Crystal & Space group & System & Functional & Result \\
\hline
monoclinic CdMgSe$_4$Zn$_2$ & No. 6 & Ga substitutional on Zn (GaZn) (site 2 of 2), 25% Ga substitution & PBEsol & lattice parameter a 7.195 Å; cell parameter along the b axis 4.175 Å; lattice parameter c 7.138 Å; ⟨d⟩ from the doped site to its 4 NNs 2.576 Å; volumetric strain based on volume per atom 2.553 % \\
(11-20)-oriented trigonal BeS$_2$SeZn$_2$ surface & No. 156 & 3.7 Å thin film & WC & E$_{vac}$ − E$_{CBM}$ 2.78 eV \\